When VW3 in Cmmm ((010) biaxial strain, ε∥ = +2.4%, ε⊥ = 0) is calculated with PET-OMAD-S (machine-learned potential), the lowest optical phonon at the zone centre (negative if imaginary) is 84.35 cm⁻¹.

When SnGe7 in Pmm2 is calculated with GGA-PBE, the formation energy is 0.0 eV/atom.

When MgCd2HgTe4 in Cm (+2.4% uniaxial strain along [001]) is calculated with GGA-PBEsol, the electron effective mass is 0.06 m_e.

When aluminum thiophosphate in I222 is calculated with rev-vdW-DF2, the formation energy is -0.7 eV/atom.